DFT results

Task: estimate the GGA-PBEsol result for orthorhombic zirconium niobium carbide ZrNb2C2 (space group Immm, #71).
Answer: mean atomic volume 13.8 Å³ per atom

Q: What does MACE-MPA-0 (machine-learned potential) give for LuZrTi2P2 (space group I4mm) (+0.75% biaxial strain in the (001) plane)?
A: The mean atomic volume is 17.4 Å³ per atom.

Task: estimate the LDA result for orthorhombic zinc mercury selenide ZnHg3Se4 (space group Amm2, #38).
Answer: mean atomic volume 27.9 Å³ per atom

Task: estimate the r²SCAN result for Ti3C2Ge (space group P63/mmc) (-1.6% biaxial strain in the (0001) plane).
Answer: mean atomic volume 12.0 Å³ per atom

Q: What does GGA-PBEsol give for Ag5InSb (space group P4/mmm)?
A: The mean atomic volume is 19.7 Å³ per atom.

Task: estimate the HISS result for monoclinic Rh-Cu-In-Sn compound Rh3Cu6InSn2 (space group C2/m, #12).
Answer: mean atomic volume 14.3 Å³ per atom

Q: What does r2SCAN+rVV10 give for Ta10NbV (space group C2/m)?
A: The mean atomic volume is 17.5 Å³ per atom.

Q: What does r2SCAN+SOC give for WMoGe4 (space group C2/m)?
A: The mean atomic volume is 15.1 Å³ per atom.

Q: What does PET-MAD-S 1.6 (machine-learned potential) give for tetragonal In2AlAs2Sb (space group I-4m2, #119)?
A: The mean atomic volume is 28.4 Å³ per atom.

Q: What does r2SCAN+D3(BJ) give for trigonal tantalum tungsten titanium sulfide TaWTi2S8 (space group P3m1, #156)?
A: The mean atomic volume is 19.0 Å³ per atom.

Task: estimate the TM result for In2Al2AsSb3 (space group Pmm2).
Answer: mean atomic volume 29.8 Å³ per atom

Q: What does OFR2 give for MgCu2-type BaPd2?
A: The mean atomic volume is 20.8 Å³ per atom.

Task: estimate the GGA-PBEsol result for tetragonal Ti-Co-Ag-Cu compound TiCoAgCu (space group P4mm, #99) (at 6 GPa).
Answer: mean atomic volume 13.0 Å³ per atom

Q: What does SOGGA give for hexagonal Rh2Zn4GeSi (space group P-6m2, #187)?
A: The mean atomic volume is 14.5 Å³ per atom.

Q: What does N12 give for trigonal Sn2CdS2Se (space group P3m1, #156)?
A: The mean atomic volume is 24.0 Å³ per atom.

Q: What does HSE give for monoclinic silver bismuth oxide AgBiO2 (space group C2/m, #12)?
A: The mean atomic volume is 19.1 Å³ per atom.